DFT results

A Zn atom (bonded to 4 O; 3.32 Å from the defect) at an O vacancy holding two H (charge 0; as two H on metals; the missing O was bonded to 1 Ga and 2 Zn; nearest metals Zn at 1.7 Å, Ga at 2.2 Å, Zn at 2.6 Å, Zn at 3.3 Å and Ga at 3.7 Å) in amorphous InGaZnO4 of low density (5.53 g/cm³) was studied in DFT-r2SCAN (remark: such values missed their lab check; a learned potential made the glass; includes a lasting rearrangement of the glass), where its ⁶⁷Zn quadrupolar coupling constant C_Q equals 28.1 MHz and its quadrupole asymmetry parameter η equals 0.85.